Simulation summary

Compound	System	Theory	Remark	C_Q (e²qQ/h) of ¹⁷O [MHz]	Asymmetry parameter of the nuclear quadrupole interaction
amorphous InGaZnO4	O atom (bonded to 2 In and 1 Ga at 1.83 to 2.18 Å), defect-free, quenched sample 8	DFT-r2SCAN	such values missed their lab check; a learned potential made the glass	5.67	0.31